Relaxed structures from a DFT study of C on As's site at the As core of the 90° Shockley partial in BAs (F-43m)

They can include metastable forms and reference structures, such as a clean host or a free molecule. Learned potentials proposed many of the starting structures, and made any amorphous part.

The defect in the dipole's cell (As287B288C, charge -1), relaxed in r2SCAN:
576
Lattice="16.5858 -16.6472 0.0114 18.557 16.6472 -0.0169 0 0 13.5337" pbc="T T T"
As 17.328 -14.208 0.025
B 19.241 -13.497 0.024
As 13.286 -11.45 0.018
As 19.156 -11.424 0.015
B 15.238 -10.742 0.018
B 21.074 -10.701 0.009
As 9.282 -8.688 0.016
As 15.204 -8.66 0.012
As 21.047 -8.645 0.005
B 17.162 -7.969 0.011
As 17.181 -5.892 0.009
B 7.258 -5.176 0.009
B 13.265 -5.179 0.006
B 19.145 -5.204 0.004
B 24.954 -5.224 0.011
As 25.002 -3.158 0.018
As 30.63 -3.214 0.012
As 7.19 -3.082 0.002
As 13.344 -3.091 0.006
As 19.227 -3.13 0.003
B 3.213 -2.433 0.025
B 15.358 -2.417 0.005
As 32.326 -0.383 0.007
As 15.577 -0.341 0.018
B 17.563 0.349 -0.002
B 30.371 0.299 -0.003
B 0.983 0.351 0.037
As 17.795 2.421 0.004
As 30.002 2.367 0.02
As 6.493 2.487 0.005
As 12.065 2.554 0.021
B 25.83 3.016 0.034
B 19.785 3.114 0
B 31.937 3.121 0.013
B 14.002 3.179 0.005
As 25.848 5.123 0.014
As 14.076 5.231 0.006
As 19.89 5.189 0.002
B 27.837 5.836 0.006
B 16.02 5.904 0.002
B 21.874 5.868 0.004
As 16.051 7.965 0.005
As 21.907 7.955 0.004
B 23.877 8.646 0.009
B 12.188 8.651 0.013
B 17.993 8.658 0.001
As 12.176 10.694 0.033
As 17.974 10.73 0.002
As 23.86 10.744 0.003
B 14.099 11.384 0.003
B 19.913 11.428 0.002
As 19.835 13.505 0.004
B 15.934 14.179 0.002
B 26.919 -2.27 0.117
As 2.987 -0.342 0.067
B 6.743 0.391 0.077
C 27.053 -0.65 0.273
B 11.606 0.57 0.294
B 9.953 0.564 0.989
B 26.365 0.116 1.519
As 9.328 2.541 1.523
B 10.282 -5.129 1.648
As 10.305 -3.01 1.588
As 29.393 -0.516 1.577
As 24.305 -0.432 1.616
B 7.365 5.972 1.639
As 14.408 -14.219 1.715
B 16.334 -13.504 1.716
As 16.238 -11.432 1.708
As 22.043 -11.396 1.691
B 12.257 -10.789 1.707
B 18.174 -10.733 1.706
As 12.238 -8.678 1.698
As 18.14 -8.661 1.701
As 23.936 -8.643 1.674
B 8.292 -7.972 1.708
B 14.213 -7.972 1.705
B 20.082 -7.962 1.697
B 25.878 -7.99 1.689
As 25.877 -5.958 1.695
As 14.232 -5.878 1.704
As 20.1 -5.899 1.695
As 8.292 -5.845 1.696
B 27.791 -5.26 1.731
B 16.215 -5.196 1.702
B 22.049 -5.217 1.689
As 22.119 -3.155 1.687
As 4.243 -3.108 1.718
As 16.298 -3.115 1.704
B 24.066 -2.494 1.694
B 29.688 -2.529 1.698
B 6.199 -2.369 1.729
B 12.389 -2.355 1.68
B 18.289 -2.428 1.695
As 18.49 -0.355 1.685
B 20.493 0.337 1.656
B 33.225 0.343 1.695
B 14.698 0.365 1.722
As 26.783 2.22 1.704
As 14.901 2.441 1.699
As 20.749 2.406 1.683
As 3.641 2.453 1.708
B 28.876 2.97 1.693
B 16.865 3.125 1.697
B 22.787 3.065 1.681
B 5.519 3.194 1.687
B 11.179 3.308 1.681
As 28.832 5.106 1.692
As 16.965 5.197 1.694
As 22.862 5.157 1.69
As 11.204 5.312 1.689
B 24.864 5.821 1.711
B 13.141 5.942 1.695
B 18.928 5.888 1.693
As 24.88 7.943 1.702
As 13.156 7.98 1.702
As 18.965 7.964 1.694
B 15.088 8.66 1.697
B 20.925 8.657 1.694
As 15.069 10.715 1.698
As 20.91 10.741 1.695
B 16.991 11.419 1.694
B 22.864 11.451 1.696
As 16.915 13.486 1.692
B 18.827 14.197 1.694
As 18.612 16.288 1.702
As 27.773 -3.211 1.764
As 12.731 -0.284 1.765
B 3.963 0.373 1.77
As 6.033 -0.269 1.867
As 9.847 -0.239 3.026
B 8.35 3.279 3.246
B 9.406 -2.301 3.289
As 21.39 -0.373 3.346
B 23.362 0.288 3.296
B 30.249 0.297 3.321
As 8.332 5.302 3.31
As 17.332 -14.207 3.407
B 19.242 -13.494 3.408
As 13.283 -11.455 3.398
As 19.153 -11.427 3.397
B 15.237 -10.747 3.398
B 21.073 -10.721 3.39
As 9.281 -8.695 3.396
As 15.205 -8.664 3.394
As 21.041 -8.665 3.387
B 11.251 -7.961 3.385
B 17.164 -7.971 3.392
B 22.972 -7.979 3.372
As 17.185 -5.894 3.39
As 22.978 -5.939 3.38
As 11.258 -5.84 3.368
B 24.918 -5.31 3.383
B 13.254 -5.163 3.396
B 19.148 -5.203 3.386
B 7.309 -5.116 3.397
As 24.939 -3.292 3.384
As 30.627 -3.193 3.402
As 13.312 -3.066 3.404
As 19.232 -3.13 3.382
As 7.297 -2.977 3.392
B 3.196 -2.437 3.402
B 15.344 -2.409 3.4
B 21.198 -2.446 3.374
As 32.282 -0.382 3.358
As 2.969 -0.344 3.417
As 15.559 -0.335 3.435
B 0.992 0.353 3.396
B 11.791 0.395 3.439
B 17.572 0.35 3.402
As 23.738 2.34 3.39
As 17.802 2.423 3.387
As 29.969 2.371 3.376
As 12.027 2.482 3.369
As 6.47 2.557 3.393
B 25.846 2.925 3.428
B 13.976 3.144 3.387
B 19.796 3.111 3.378
B 31.925 3.112 3.381
As 25.859 5.078 3.409
As 14.063 5.212 3.385
As 19.897 5.19 3.381
B 27.843 5.822 3.39
B 16.012 5.891 3.385
B 21.883 5.869 3.381
B 10.251 5.976 3.372
As 10.251 8.002 3.382
As 16.046 7.956 3.385
As 21.916 7.963 3.383
B 12.189 8.66 3.39
B 17.989 8.653 3.386
B 23.893 8.664 3.387
As 12.178 10.701 3.405
As 17.97 10.725 3.385
As 23.888 10.777 3.384
B 14.097 11.398 3.392
B 19.907 11.424 3.385
As 19.827 13.499 3.383
B 15.934 14.186 3.379
B 26.837 -2.59 3.506
As 26.566 -0.586 3.723
B 6.923 0.56 3.694
B 8.569 0.555 4.4
As 24.284 -0.563 4.898
As 9.189 2.522 4.924
As 10.292 -3.01 5.039
B 7.372 5.956 5.027
As 14.393 -14.222 5.095
B 16.326 -13.511 5.098
As 16.233 -11.436 5.093
As 22.039 -11.39 5.089
B 12.281 -10.757 5.089
B 18.17 -10.738 5.09
As 12.253 -8.661 5.078
As 18.136 -8.666 5.085
As 23.938 -8.651 5.061
B 8.291 -7.978 5.088
B 14.222 -7.964 5.084
B 20.077 -7.972 5.079
B 25.874 -7.982 5.083
As 25.875 -5.952 5.091
As 8.291 -5.853 5.084
As 14.24 -5.876 5.081
As 20.092 -5.91 5.078
B 27.81 -5.299 5.123
B 16.222 -5.195 5.081
B 22.037 -5.238 5.071
B 10.275 -5.131 5.065
As 22.096 -3.187 5.067
As 4.223 -3.127 5.086
As 16.31 -3.118 5.081
B 24.039 -2.572 5.061
B 29.663 -2.506 5.093
B 6.157 -2.373 5.082
B 18.3 -2.427 5.075
B 12.34 -2.35 5.117
As 18.511 -0.354 5.08
As 29.49 -0.414 5.065
B 20.501 0.34 5.052
B 33.225 0.342 5.06
B 3.842 0.368 5.124
B 14.581 0.372 5.14
As 14.886 2.441 5.087
As 20.745 2.41 5.071
As 3.636 2.458 5.09
B 16.861 3.121 5.077
B 22.768 3.08 5.066
B 28.955 3.073 5.094
B 5.521 3.212 5.09
B 11.128 3.179 5.055
As 11.175 5.24 5.059
As 16.963 5.195 5.077
As 22.857 5.164 5.073
As 28.879 5.161 5.082
B 24.859 5.824 5.084
B 13.119 5.909 5.075
B 18.929 5.883 5.074
As 24.879 7.943 5.077
As 13.142 7.963 5.08
As 18.964 7.96 5.075
B 15.082 8.643 5.075
B 20.924 8.65 5.075
As 15.068 10.699 5.075
As 20.905 10.733 5.075
B 16.989 11.417 5.075
B 22.857 11.437 5.075
As 16.917 13.489 5.073
B 18.834 14.198 5.075
As 18.631 16.289 5.069
As 27.799 -3.272 5.158
As 5.797 -0.29 5.174
As 12.5 -0.26 5.238
As 26.993 2.318 5.153
B 27.536 0.28 5.309
As 8.675 -0.269 6.405
As 11.272 -5.861 6.749
B 9.136 -2.332 6.663
As 21.451 -0.382 6.717
B 23.511 0.294 6.682
B 30.41 0.298 6.735
As 23.765 2.361 6.736
B 8.347 3.256 6.658
As 8.323 5.284 6.714
B 10.25 5.949 6.749
As 17.326 -14.209 6.794
B 19.239 -13.499 6.792
As 13.286 -11.448 6.785
As 19.154 -11.427 6.783
B 15.238 -10.742 6.786
B 21.071 -10.705 6.776
As 9.283 -8.689 6.782
As 15.205 -8.66 6.779
As 21.043 -8.651 6.772
B 11.257 -7.97 6.768
B 17.163 -7.968 6.778
B 22.979 -7.964 6.756
As 17.183 -5.891 6.776
As 22.991 -5.916 6.765
B 24.935 -5.258 6.782
B 7.258 -5.177 6.775
B 13.266 -5.178 6.772
B 19.147 -5.203 6.771
As 24.97 -3.208 6.79
As 30.639 -3.225 6.768
As 7.19 -3.084 6.769
As 13.345 -3.09 6.772
As 19.232 -3.129 6.768
B 21.207 -2.45 6.758
B 3.212 -2.433 6.792
B 15.36 -2.416 6.771
As 32.352 -0.379 6.761
As 2.986 -0.342 6.837
As 15.58 -0.341 6.782
B 17.568 0.349 6.76
B 0.982 0.35 6.809
B 6.742 0.391 6.844
As 17.798 2.421 6.768
As 29.995 2.368 6.789
As 6.492 2.486 6.772
As 12.064 2.555 6.787
B 25.834 2.997 6.796
B 19.791 3.112 6.762
B 31.936 3.121 6.782
B 14 3.182 6.771
As 25.854 5.115 6.778
As 14.074 5.234 6.771
As 19.893 5.187 6.766
B 27.842 5.834 6.77
B 16.019 5.905 6.768
B 21.879 5.864 6.767
As 10.251 7.98 6.757
As 16.05 7.966 6.77
As 21.908 7.951 6.768
B 12.19 8.642 6.78
B 23.88 8.637 6.772
B 17.992 8.659 6.767
As 12.181 10.679 6.799
As 17.973 10.73 6.769
As 23.861 10.739 6.768
B 14.103 11.374 6.765
B 19.912 11.429 6.768
As 19.834 13.505 6.771
B 15.939 14.177 6.766
B 26.911 -2.586 6.876
B 11.605 0.57 7.06
As 27.216 -0.594 7.178
B 9.952 0.564 7.756
As 29.479 -0.562 8.331
As 9.328 2.541 8.29
As 23.933 -8.649 8.442
B 10.282 -5.13 8.415
As 10.305 -3.01 8.354
B 12.389 -2.355 8.446
As 18.487 -0.355 8.448
As 24.256 -0.413 8.446
B 20.49 0.337 8.42
As 20.749 2.405 8.448
B 22.786 3.066 8.449
B 11.179 3.308 8.448
B 7.364 5.967 8.407
As 14.401 -14.221 8.486
B 16.33 -13.507 8.485
As 16.235 -11.434 8.477
As 22.041 -11.399 8.458
B 12.255 -10.79 8.476
B 18.172 -10.735 8.473
As 12.237 -8.678 8.466
As 18.138 -8.663 8.468
B 8.292 -7.973 8.475
B 14.212 -7.973 8.472
B 20.08 -7.964 8.465
B 25.875 -8.001 8.459
As 25.874 -5.973 8.47
As 14.231 -5.878 8.471
As 20.098 -5.9 8.463
As 8.291 -5.846 8.463
B 27.804 -5.316 8.523
B 16.215 -5.197 8.468
B 22.048 -5.22 8.458
As 22.118 -3.153 8.458
As 4.243 -3.109 8.485
As 16.298 -3.116 8.469
B 29.7 -2.586 8.471
B 24.071 -2.495 8.476
B 6.199 -2.37 8.496
B 18.289 -2.429 8.459
As 12.732 -0.284 8.53
B 33.213 0.34 8.472
B 3.961 0.372 8.539
B 14.698 0.365 8.485
As 26.743 2.3 8.549
As 14.901 2.443 8.464
As 3.64 2.451 8.475
B 28.869 2.971 8.479
B 16.866 3.125 8.461
B 5.518 3.192 8.454
As 28.828 5.109 8.464
As 16.965 5.197 8.46
As 22.862 5.157 8.457
As 11.204 5.312 8.457
B 24.865 5.813 8.482
B 13.141 5.942 8.464
B 18.929 5.887 8.458
As 24.881 7.939 8.468
As 13.156 7.98 8.474
As 18.965 7.964 8.46
B 15.089 8.658 8.464
B 20.925 8.656 8.459
As 15.069 10.712 8.467
As 20.909 10.74 8.461
B 16.991 11.418 8.462
B 22.864 11.449 8.461
As 16.915 13.485 8.46
B 18.826 14.196 8.462
As 18.606 16.287 8.476
As 27.795 -3.291 8.571
As 6.032 -0.27 8.635
B 26.213 0.273 8.727
As 9.848 -0.239 9.792
B 8.35 3.278 10.013
B 22.97 -7.981 10.14
As 22.975 -5.943 10.149
As 11.258 -5.84 10.135
As 19.225 -3.133 10.15
B 21.188 -2.448 10.144
B 9.406 -2.301 10.055
As 21.352 -0.374 10.125
As 32.248 -0.39 10.137
B 23.301 0.299 10.095
B 30.177 0.292 10.135
As 12.027 2.482 10.135
B 19.793 3.111 10.144
As 19.895 5.19 10.147
As 8.332 5.301 10.078
B 21.882 5.871 10.148
B 10.251 5.973 10.141
As 21.915 7.964 10.149
As 23.887 10.778 10.149
As 17.331 -14.208 10.175
B 19.241 -13.495 10.175
As 13.276 -11.461 10.167
As 19.152 -11.429 10.165
B 15.233 -10.751 10.166
B 21.072 -10.722 10.157
As 9.279 -8.694 10.166
As 15.202 -8.668 10.162
As 21.04 -8.666 10.154
B 11.249 -7.961 10.153
B 17.161 -7.974 10.16
As 17.182 -5.897 10.157
B 24.914 -5.316 10.155
B 13.253 -5.164 10.163
B 19.144 -5.205 10.154
B 7.309 -5.116 10.164
As 24.932 -3.299 10.162
As 30.636 -3.208 10.185
As 13.311 -3.066 10.17
As 7.297 -2.978 10.159
B 3.195 -2.438 10.169
B 15.343 -2.409 10.166
As 2.966 -0.345 10.187
As 15.557 -0.335 10.2
B 0.987 0.352 10.167
B 11.792 0.395 10.205
B 17.567 0.35 10.167
As 17.8 2.423 10.153
As 23.716 2.353 10.173
As 29.949 2.367 10.16
As 6.47 2.556 10.16
B 13.977 3.144 10.154
B 31.914 3.104 10.153
As 25.846 5.1 10.207
As 14.063 5.211 10.153
B 27.837 5.823 10.165
B 16.013 5.891 10.152
As 10.252 7.998 10.153
As 16.046 7.956 10.154
B 12.191 8.653 10.172
B 17.989 8.653 10.152
B 23.892 8.665 10.154
As 12.181 10.69 10.199
As 17.97 10.725 10.153
B 14.099 11.387 10.166
B 19.907 11.423 10.151
As 19.826 13.498 10.151
B 15.933 14.179 10.152
B 26.824 -2.592 10.276
B 25.818 2.968 10.263
B 6.924 0.56 10.46
As 26.524 -0.597 10.636
B 8.57 0.555 11.167
As 24.218 -0.566 11.677
As 9.19 2.521 11.691
As 12.248 -8.667 11.846
As 23.939 -8.648 11.829
B 20.075 -7.973 11.846
As 14.237 -5.879 11.848
As 20.089 -5.913 11.846
B 16.219 -5.197 11.848
B 22.032 -5.241 11.838
B 10.275 -5.13 11.832
As 22.083 -3.194 11.838
As 16.306 -3.12 11.848
As 10.293 -3.009 11.806
B 24.019 -2.576 11.833
B 6.158 -2.373 11.849
B 18.294 -2.428 11.843
As 18.495 -0.354 11.849
B 20.473 0.342 11.827
B 33.2 0.338 11.835
As 20.733 2.413 11.842
B 16.861 3.12 11.844
B 22.752 3.089 11.844
B 11.129 3.178 11.823
As 11.176 5.238 11.827
As 16.963 5.195 11.844
As 22.85 5.173 11.845
B 13.12 5.906 11.846
B 18.928 5.884 11.841
B 7.372 5.958 11.795
As 18.964 7.96 11.843
B 15.083 8.642 11.846
B 20.924 8.65 11.843
As 15.069 10.698 11.85
As 20.905 10.733 11.841
B 16.989 11.416 11.845
B 22.857 11.437 11.841
As 16.917 13.489 11.845
B 18.832 14.197 11.844
As 18.618 16.287 11.838
As 14.39 -14.224 11.863
B 16.324 -13.513 11.864
As 16.232 -11.438 11.86
As 22.04 -11.389 11.856
B 12.271 -10.767 11.858
B 18.169 -10.739 11.857
As 18.134 -8.668 11.853
B 8.29 -7.974 11.857
B 14.218 -7.968 11.851
B 25.875 -7.978 11.852
As 8.291 -5.851 11.851
As 25.877 -5.946 11.862
B 27.799 -5.265 11.907
As 4.223 -3.127 11.853
B 29.665 -2.507 11.866
B 12.34 -2.35 11.884
As 29.424 -0.44 11.898
As 5.798 -0.289 11.94
B 3.844 0.368 11.889
B 14.582 0.371 11.907
As 14.886 2.44 11.854
As 3.638 2.458 11.856
B 28.931 3.047 11.878
B 5.522 3.213 11.857
As 28.865 5.146 11.854
B 24.848 5.848 11.866
As 13.145 7.958 11.855
As 24.873 7.955 11.85
As 27.778 -3.218 11.963
As 12.5 -0.26 12.005
As 26.972 2.255 11.989
B 27.428 0.115 12.405
As 8.676 -0.269 13.171
B 9.136 -2.332 13.43
B 23.476 0.291 13.443
B 8.347 3.257 13.425
B 11.255 -7.97 13.535
B 22.986 -7.951 13.523
As 11.272 -5.861 13.516
As 23.001 -5.897 13.531
B 21.198 -2.451 13.526
As 21.433 -0.38 13.483
As 23.758 2.362 13.504
As 8.324 5.285 13.481
B 10.25 5.951 13.516
As 10.252 7.983 13.524
